BiRhO3 (Cmcm, orthorhombic), gap: HSE06, wavelength: 589, thickness: 500 | r2SCAN with independent particles and HSE06's gap, where absorption reaches 1 per μm (remark: by direct transitions alone, 0.32 eV above the indirect gap) | photon energy at α = 1 × 10⁴ cm⁻¹ 2.32 eV
InBrF2 (110) (Imma, orthorhombic) | r2SCAN+rVV10 (remark: about 0.4 eV less on a face of like energy) | VBM depth below vacuum (semi-local functional) 7.40 eV | EA (semi-local DFT) 6.39 eV
Li3In3Ga2Nb4O8 (P3, trigonal) | DFT (r2SCAN) | magnetization M 0.00 μB/atom
BaHf12P15 (P-62m, hexagonal), He_i defect | DFT (r2SCAN) | total magnetic moment of the cell with one extra He atom relative to the pristine cell 0.00 μB
Ca6MgCu5PbP5 (Amm2, orthorhombic), spin polarization neglected | r2SCANh | calculated E_gap 0.63 eV
LiBa2ScSi2 (Ibam, orthorhombic) | r2SCAN+rVV10 | mass per unit volume 3.73 g/cm³ | cohesive energy (E_coh) 3.88 eV atom⁻¹ | DOS at E_F 0.03 per eV per atom
Sr3B2N4 (Fd-3m, cubic) | DFT (r2SCAN) | magnetization M 0.00 μB/atom
Pt4CuB2 (P-3m1), (10-11) surface | DFT (r2SCAN) | WF 5.10 eV
VSbO5 (201) (P212121, orthorhombic) | DFT (r2SCAN) | specific surface energy 0.88 J m-2
Mg2V2O7 (C2/c, monoclinic) | DFT (r2SCAN) | mass per unit volume 2.98 g/cm³ | formation energy ΔE_cp relative to the most competing phases 9 meV atom⁻¹ | cohesive energy (E_coh) 5.74 eV atom⁻¹; vs measured: Mg2V2O7 (triclinic, P-1): density = 3.1 g/cm³ (observed density)
Zr3TeO8 (P1, triclinic) | DFT (r2SCAN) | cell volume per atom 12.3 Å³ per atom
Ir3Sb3Te8 (Cmcm, orthorhombic) | DFT (r2SCAN) | shear elastic modulus 14 GPa | elastic modulus (E) 36 GPa
Ba3SrO4 (Pm-3m, cubic) | DFT (r2SCAN) | heat of formation -2.78 eV atom⁻¹
CaAl2SiO6 (P-1) | DFT (r2SCAN) | magnetization M 0.00 μB/atom
Zr3SiC2 (P63/mmc, hexagonal) | r2SCAN, with faces that a learned potential relaxed and DFT didn't | 5 nm particle formation energy from slabs optimized with a machine learning potential rather than DFT -0.622 eV atom⁻¹
SrZrN2 (R-3m, rhombohedral) | hybrid DFT (HSE06) | magnetization M 0.00 μB/atom